First-principles data

With r2SCAN ΔSCF, we obtain for an In atom (neighbours O at 2.03, 2.03, 2.16, 2.21 and 2.30 Å; nearest metal In at 3.11 Å; 2.54 Å from the defect) at interstitial H (charge +1; as a hydroxyl; nearest metals In at 2.5 Å, In at 2.6 Å, In at 2.7 Å, In at 2.8 Å and Zn at 2.9 Å) in In-Zn-O in the amorphous phase (In:Zn at. ratio 5:1) (remark: not checked against measurements; a learned potential made the glass; without the cell's charged background, about 0.2 eV higher per unit of positive charge) a XPS chemical shift ΔEb of the In 3d level relative to its mean in the defect-free film of 0.36 eV.
Calculations on an In atom (with a share of the trapped electrons; neighbours O at 2.17, 2.20, 2.25 and 2.27 Å; nearest metal In at 2.98 Å; 1.91 Å from the defect) at an O vacancy holding one H (charge -1; as H on metal; the missing O was bonded to 4 In; nearest metals In at 1.7 Å, In at 1.9 Å, In at 2.6 Å, In at 2.6 Å and In at 4.0 Å) in amorphous 10:1:1 indium-gallium-zinc oxide with LAK ΔSCF on r2SCAN geometries (remark: not checked against measurements; a learned potential made the glass; it may ionize in a larger cell; metals trap two of the electrons, and in HSE06 such forms are almost never as stable as charge +1; without the cell's charged background, about 0.2 eV higher per unit of positive charge) yield a XPS chemical shift ΔEb of the In 3d level relative to its mean in the defect-free film of -0.16 eV.
With r2SCAN ΔSCF, we obtain for an In atom (with a share of the trapped electrons; neighbours O at 2.11, 2.15 and 2.17 Å; nearest metal In at 2.71 Å; 2.01 Å from the defect) at an O vacancy with one H 3.7 Å away (charge -1; as H on metal; the missing O was bonded to 2 In and 1 Ga; the metals nearest to the vacant site are In at 2.0 Å, In at 2.0 Å, In at 3.4 Å, In at 3.4 Å and In at 3.5 Å) in amorphous In-Ga oxide (In:Ga = 3:1) (remark: not checked against measurements; a learned potential made the glass; metals trap two of the electrons, and in HSE06 such forms are almost never as stable as charge +1; without the cell's charged background, about 0.2 eV higher per unit of positive charge) a XPS chemical shift ΔEb of the In 3d level relative to its mean in the defect-free film of -0.13 eV.
Calculations on an In atom (with a share of the trapped electrons; neighbours O at 2.04, 2.10, 2.29 and 2.36 Å; nearest metal In at 2.66 Å; 2.27 Å from the defect) at an O vacancy (charge 0; the missing O was bonded to 3 In; nearest metals In at 1.5 Å, In at 2.3 Å, In at 2.8 Å, In at 3.8 Å and In at 3.9 Å) in amorphous 4:1:1 indium-gallium-zinc oxide with HSE06 ΔSCF on r2SCAN geometries (remark: not checked against measurements; a learned potential made the glass; includes a lasting rearrangement of the glass) yield a XPS chemical shift ΔEb of the In 3d level relative to its mean in the defect-free film of 0.11 eV.
Calculations on an In atom (with a share of the trapped electrons; neighbours O at 2.05, 2.18, 2.50 and 2.50 Å; nearest metal In at 2.72 Å; 1.36 Å from the defect) at an O vacancy holding one H (charge -1; as H on metal; the missing O was bonded to 2 In and 2 Zn; nearest metals In at 1.4 Å, In at 2.3 Å, Zn at 2.4 Å, Zn at 3.1 Å and Zn at 3.1 Å) in amorphous 2:1:3 indium-gallium-zinc oxide with HSE06 ΔSCF on r2SCAN geometries (remark: not checked against measurements; a learned potential made the glass; it may ionize in a larger cell; metals trap two of the electrons, and in HSE06 such forms are almost never as stable as charge +1; without the cell's charged background, about 0.2 eV higher per unit of positive charge) yield a XPS chemical shift ΔEb of the In 3d level relative to its mean in the defect-free film of -0.61 eV.
With HSE06 ΔSCF on r2SCAN geometries, we obtain for an In atom (neighbours O at 2.11, 2.16, 2.17, 2.23, 2.39 and 2.41 Å; nearest metal Ga at 3.06 Å; 3.08 Å from the defect) at interstitial H (charge +1; as a hydroxyl; nearest metals Ga at 2.5 Å, In at 2.6 Å, In at 2.8 Å, In at 3.1 Å and In at 3.3 Å) in amorphous 3:2:1 indium-gallium-zinc oxide (remark: not checked against measurements; a learned potential made the glass; without the cell's charged background, about 0.2 eV higher per unit of positive charge) a XPS chemical shift ΔEb of the In 3d level relative to its mean in the defect-free film of 0.66 eV.
Calculations on an In atom (with a share of the trapped electrons; neighbours O at 2.19, 2.22, 2.23 and 2.27 Å; H at 2.06 Å; nearest metal In at 2.79 Å; 1.83 Å from the defect) at an O vacancy holding one H (charge -1; as H on metal; the missing O was bonded to 3 In and 1 Zn; nearest metals In at 1.8 Å, In at 2.1 Å, Zn at 2.2 Å, In at 2.3 Å and Ga at 3.2 Å) in amorphous 2:1:1 indium-gallium-zinc oxide with HSE06 ΔSCF on r2SCAN geometries (remark: not checked against measurements; a learned potential made the glass; it may ionize in a larger cell; metals trap two of the electrons, and in HSE06 such forms are almost never as stable as charge +1; without the cell's charged background, about 0.2 eV higher per unit of positive charge) yield a XPS chemical shift ΔEb of the In 3d level relative to its mean in the defect-free film of -0.70 eV.
Calculations on an In atom (with a share of the trapped electrons; neighbours O at 2.08, 2.17, 2.29 and 2.38 Å; nearest metal Ga at 2.71 Å; 4.93 Å from the defect) at interstitial H (charge -1; as a hydroxyl; nearest metals Ga at 2.4 Å, Ga at 2.5 Å, In at 3.1 Å, Ga at 3.3 Å and Ga at 3.3 Å) in amorphous 1:2:1 indium-gallium-zinc oxide with HSE06 ΔSCF on r2SCAN geometries (remark: not checked against measurements; a learned potential made the glass; metals trap two of the electrons, and in HSE06 such forms are almost never as stable as charge +1; includes a lasting rearrangement of the glass; without the cell's charged background, about 0.2 eV higher per unit of positive charge) yield a XPS chemical shift ΔEb of the In 3d level relative to its mean in the defect-free film of -0.28 eV.
With LAK ΔSCF on r2SCAN geometries, we obtain for an In atom (with a share of the trapped electrons; neighbours O at 2.12, 2.19 and 2.23 Å; nearest metal Zn at 2.57 Å; 3.89 Å from the defect) at an O vacancy holding one H (charge -1; as H on metal; the missing O was bonded to 1 In and 3 Zn; nearest metals Zn at 1.7 Å, Zn at 1.9 Å, Zn at 2.0 Å, In at 2.4 Å and Zn at 3.6 Å) in amorphous In-Ga-Zn oxide (In:Ga:Zn = 1:1:4) (remark: not checked against measurements; a learned potential made the glass; it may ionize in a larger cell; metals trap two of the electrons, and in HSE06 such forms are almost never as stable as charge +1; includes a lasting rearrangement of the glass; without the cell's charged background, about 0.2 eV higher per unit of positive charge) a XPS chemical shift ΔEb of the In 3d level relative to its mean in the defect-free film of -0.51 eV.
With PBEsol ΔSCF on HSE06 geometries, we obtain for an In atom (bonded to 1 N at 2.12 Å and 5 O at 2.17 to 2.45 Å; bonded to the added N; 1.0 Å into the amorphous InGaZnO4 from the interface) at an O vacancy with added N (charge -1; 0.1 Å into the amorphous InGaZnO4 from the interface) in a stack of amorphous Al2O3/amorphous InGaZnO4 heterostructure (remark: atoms' shifts narrowly missed their lab check; one small model of the interface; includes a wider rearrangement of the stack) a ΔEB(In 3d) referenced to the average line position inside the a-InGaZnO4 layer without the defect of -0.53 eV, an indium 3d chemical shift excluding final-state screening, referred to the average photoemission line inside the amorphous InGaZnO4 film without the defect of -0.56 eV and a core-hole screening part of the indium 3d XPS peak shift from the mean position inside the defect-free amorphous InGaZnO4 layer of 0.03 eV.
With r2SCAN ΔSCF, we obtain for an In atom (neighbours O at 2.05, 2.12, 2.14, 2.17, 2.23 and 2.63 Å; nearest metal In at 3.13 Å; 2.89 Å from the defect) at interstitial H (charge +1; as a hydroxyl; nearest metals In at 2.3 Å, In at 2.6 Å, In at 2.7 Å, In at 2.9 Å and In at 3.3 Å) in amorphous 3:1:1 indium-gallium-zinc oxide (remark: not checked against measurements; a learned potential made the glass; includes a lasting rearrangement of the glass; without the cell's charged background, about 0.2 eV higher per unit of positive charge) a XPS chemical shift ΔEb of the In 3d level relative to its mean in the defect-free film of -0.37 eV.
With PBEsol ΔSCF on HSE06 geometries, we obtain for an In atom (bonded to 5 O at 2.05 to 2.32 Å; 2.2 Å from the defect's centre; 3.8 Å into the amorphous In3GaZn2O8 from the interface) at an O vacancy with added 2 H (charge +4; 2.1 Å into the amorphous In3GaZn2O8 from the interface) in a stack of amorphous HfO2 on amorphous In3GaZn2O8 (remark: atoms' shifts narrowly missed their lab check; one small model of the interface; includes a wider rearrangement of the stack; the passivant doesn't stay bonded at the defect) a defect-induced shift in the In 3d binding energy of the same atom of 1.15 eV, an In 3d binding-energy shift excluding final-state screening, vs. the same atom with no defect of 1.19 eV and a final-state relaxation contribution to the In 3d BE shift vs. the same atom with no defect of -0.04 eV.
With r2SCAN ΔSCF, we obtain for indium incorporated on the hafnium sublattice next to indium incorporated on the hafnium sublattice in monoclinic HfO2 (P21/c) (charge 0, atom: In with 7 O at 2.09 to 2.42 Å, part of the defect) (remark: such values missed their lab check, which had only other elements) an In 3d core-level shift with respect to In_Hf in the -1 charge state of 0.58 eV, an initial-state In 3d binding-energy shift with respect to the In_Hf defect with charge -1 of 0.58 eV and a final-state component of the In 3d CLS (vs. In_Hf with q = -1) of 0.00 eV.
With HSE06 ΔSCF on r2SCAN geometries, we obtain for an In atom (neighbours O at 2.09, 2.11, 2.13 and 2.14 Å; nearest metal Zn at 3.11 Å; 2.34 Å from the defect) at an O vacancy (charge +2; the missing O was bonded to 1 In, 1 Ga and 1 Zn; nearest metals In at 2.3 Å, Zn at 2.7 Å, Zn at 2.7 Å, Ga at 3.2 Å and Ga at 3.4 Å) in amorphous In-Ga-Zn oxide (In:Ga:Zn = 4:2:3) (remark: not checked against measurements; a learned potential made the glass; includes a lasting rearrangement of the glass; without the cell's charged background, about 0.2 eV higher per unit of positive charge) a XPS chemical shift ΔEb of the In 3d level relative to its mean in the defect-free film of 0.74 eV.
Calculations on an In atom (with a share of the trapped electrons; neighbours O at 2.12, 2.14, 2.16 and 2.42 Å; nearest metal Ga at 2.80 Å; 2.63 Å from the defect) at interstitial H (charge -1; as a hydroxyl; nearest metals Zn at 2.4 Å, Zn at 2.5 Å, In at 2.6 Å, Ga at 2.9 Å and Ga at 3.3 Å) in amorphous 2:3:1 indium-gallium-zinc oxide with HSE06 ΔSCF on r2SCAN geometries (remark: not checked against measurements; a learned potential made the glass; metals trap two of the electrons, and in HSE06 such forms are almost never as stable as charge +1; includes a lasting rearrangement of the glass; without the cell's charged background, about 0.2 eV higher per unit of positive charge) yield a XPS chemical shift ΔEb of the In 3d level relative to its mean in the defect-free film of -0.22 eV.
With LAK ΔSCF on r2SCAN geometries, we obtain for an In atom (with a share of the trapped electrons; neighbours O at 2.07, 2.22 and 2.28 Å; nearest metal Zn at 3.05 Å; 2.08 Å from the defect) at an O vacancy holding one H (charge -1; as H on metal; the missing O was bonded to 3 In and 1 Zn; nearest metals In at 2.1 Å, In at 2.1 Å, In at 2.4 Å, Zn at 2.4 Å and Zn at 3.0 Å) in amorphous InGaZnO4 (remark: not checked against measurements; a learned potential made the glass; it may ionize in a larger cell; metals trap two of the electrons, and in HSE06 such forms are almost never as stable as charge +1; without the cell's charged background, about 0.2 eV higher per unit of positive charge) a XPS chemical shift ΔEb of the In 3d level relative to its mean in the defect-free film of -1.22 eV.
With HSE06 ΔSCF on r2SCAN geometries, we obtain for an In atom (with a share of the trapped electrons; neighbours O at 2.12 and 2.22 Å; nearest metal Ga at 3.09 Å; 2.48 Å from the defect) at an O vacancy holding one H (charge -1; as H on metal; the missing O was bonded to 2 In and 1 Ga; nearest metals Ga at 1.9 Å, In at 2.3 Å, In at 2.5 Å, In at 3.6 Å and Ga at 3.7 Å) in In-Ga-O in the amorphous phase (In:Ga at. ratio 1:1) (remark: not checked against measurements; a learned potential made the glass; it may ionize in a larger cell; metals trap two of the electrons, and in HSE06 such forms are almost never as stable as charge +1; without the cell's charged background, about 0.2 eV higher per unit of positive charge) a XPS chemical shift ΔEb of the In 3d level relative to its mean in the defect-free film of -0.95 eV.
Calculations on an In atom (with a share of the trapped electrons; neighbours O at 2.12, 2.17, 2.19 and 2.29 Å; nearest metal In at 2.88 Å; 2.2 Å from the defect) at an O vacancy holding one H (charge -1; as H on metal; the missing O was bonded to 2 In and 1 Zn; nearest metals Zn at 1.9 Å, In at 2.1 Å, In at 2.2 Å, Zn at 2.6 Å and Zn at 2.9 Å) in In-Zn-O in the amorphous phase (In:Zn at. ratio 1:3) with r2SCAN ΔSCF (remark: not checked against measurements; a learned potential made the glass; it may ionize in a larger cell; metals trap two of the electrons, and in HSE06 such forms are almost never as stable as charge +1; without the cell's charged background, about 0.2 eV higher per unit of positive charge) yield a XPS chemical shift ΔEb of the In 3d level relative to its mean in the defect-free film of -0.60 eV.
With LAK ΔSCF on r2SCAN geometries, we obtain for an In atom (with a share of the trapped electrons; neighbours O at 2.18, 2.20, 2.35 and 2.49 Å; nearest metal In at 2.78 Å; 4.08 Å from the defect) at interstitial H (charge -1; as a hydroxyl; nearest metals Ga at 2.3 Å, Ga at 2.5 Å, Ga at 2.5 Å, Ga at 2.6 Å and In at 3.0 Å) in In-Ga-O in the amorphous phase (In:Ga at. ratio 1:2) (remark: not checked against measurements; a learned potential made the glass; metals trap two of the electrons, and in HSE06 such forms are almost never as stable as charge +1; includes a lasting rearrangement of the glass; without the cell's charged background, about 0.2 eV higher per unit of positive charge) a XPS chemical shift ΔEb of the In 3d level relative to its mean in the defect-free film of -0.50 eV.
With HSE06 ΔSCF on r2SCAN geometries, we obtain for an In atom (with a share of the trapped electrons; neighbours O at 2.16, 2.21, 2.24 and 2.25 Å; nearest metal Zn at 2.88 Å; 3.12 Å from the defect) at interstitial H (charge -1; as a hydroxyl; nearest metals Zn at 2.4 Å, Zn at 2.4 Å, In at 2.6 Å, In at 2.7 Å and Zn at 2.7 Å) in In-Zn-O in the amorphous phase (In:Zn at. ratio 1:2) (remark: not checked against measurements; a learned potential made the glass; it may ionize in a larger cell; metals trap two of the electrons, and in HSE06 such forms are almost never as stable as charge +1; includes a lasting rearrangement of the glass; without the cell's charged background, about 0.2 eV higher per unit of positive charge) a XPS chemical shift ΔEb of the In 3d level relative to its mean in the defect-free film of -1.01 eV.
Calculations on an In atom (with a share of the trapped electrons; neighbours O at 2.07, 2.15 and 2.27 Å; nearest metal In at 2.75 Å; 3.99 Å from the defect) at interstitial H (charge -1; as a hydroxyl; nearest metals In at 2.6 Å, In at 2.7 Å, In at 2.7 Å, In at 2.9 Å and In at 2.9 Å) in In2O3 in the amorphous phase with r2SCAN ΔSCF (remark: not checked against measurements; a learned potential made the glass; metals trap two of the electrons, and in HSE06 such forms are almost never as stable as charge +1; includes a lasting rearrangement of the glass; without the cell's charged background, about 0.2 eV higher per unit of positive charge) yield a XPS chemical shift ΔEb of the In 3d level relative to its mean in the defect-free film of -0.10 eV.
With r2SCAN ΔSCF, we obtain for an In atom (neighbours O at 2.02, 2.05, 2.06, 2.22 and 2.30 Å; nearest metal Zn at 2.84 Å; 3.43 Å from the defect) at an O vacancy (charge +2; the missing O was bonded to 2 In and 2 Zn; nearest metals In at 2.2 Å, Zn at 2.5 Å, Zn at 2.5 Å, Zn at 2.9 Å and Zn at 3.2 Å) in amorphous 5:1:6 indium-gallium-zinc oxide (remark: not checked against measurements; a learned potential made the glass; includes a lasting rearrangement of the glass; without the cell's charged background, about 0.2 eV higher per unit of positive charge) a XPS chemical shift ΔEb of the In 3d level relative to its mean in the defect-free film of 0.23 eV.
Calculations on the nearest metal to an H on metal at an O vacancy holding one H (charge -1; with two electrons trapped on metals) in amorphous 2:1:2 indium-gallium-zinc oxide with HSE06 ΔSCF on r2SCAN geometries (remark: not checked against measurements; a learned potential made the glass; without the cell's charged background, about 0.2 eV higher per unit of positive charge; most sites may ionize in a larger cell; some sites aren't minima in HSE06; some sites include a lasting rearrangement of the glass; most sites are probably less stable than at charge +1) yield an In 3d ⟨ΔEb⟩ over 10 In sites (zero at the mean In binding energy of the film without defects) of -0.13 eV, a minimum In 3d core-level shift (CLS) across 10 In sites, referenced to the mean In binding energy in the defect-free film of -0.41 eV, a ΔBE(In 3d) relative to the In mean in the defect-free film (max of 10 In sites) of 0.20 eV, an In 3d core-level binding energy shift relative to the In average in the defect-free film, averaged over the 3 sites bonded to 4 O and 1 H of -0.16 eV and an In 3d core-level binding energy shift relative to the In average in the defect-free film, averaged over the 7 sites bonded to 5 O and 1 H of -0.12 eV.
With HSE06 ΔSCF on r2SCAN geometries, we obtain for an In atom (neighbours O at 2.10, 2.11, 2.17, 2.43, 2.44 and 2.55 Å; H at 1.96 Å; nearest metal Ga at 3.20 Å; 1.96 Å from the defect) at interstitial H (charge -1; as H on metal; nearest metals In at 2.0 Å, In at 2.0 Å, Ga at 3.0 Å, Ga at 3.2 Å and In at 3.5 Å) in amorphous In-Ga oxide (In:Ga = 2:1) (remark: not checked against measurements; a learned potential made the glass; usually not the lowest form at this charge; includes a lasting rearrangement of the glass; without the cell's charged background, about 0.2 eV higher per unit of positive charge) a XPS chemical shift ΔEb of the In 3d level relative to its mean in the defect-free film of -0.19 eV.